{"formula": "interstitial O near the interface of HfO2/SiO2 on Si(110)", "case": "7.1 Å into the Si from interface 1, the upper (110) face of Si against SiO2, bonded to 2 Si at charge 0", "xc": "HSE06", "remark": "one site in one model; shallow levels aren't counted", "stable charge across the gap of Si [e]": 0.00}
{"formula": "a regular Si atom (as a self-trapping site) near the interface of SiO2 on Si(001)", "case": "4.0 Å into the amorphous SiO2 from interface 2, at a site bonded to 4 O", "xc": "HISS", "remark": "one site in one model; shallow levels aren't counted", "stable charge across the gap of Si [e]": 0.00}
{"formula": "P replacing Si near the interface of Si3N4 on Si(001)", "case": "1.2 Å into the Si from interface 1", "xc": "r²SCAN", "remark": "one site in one model; shallow levels aren't counted", "stable charge across the gap of Si [e]": 1}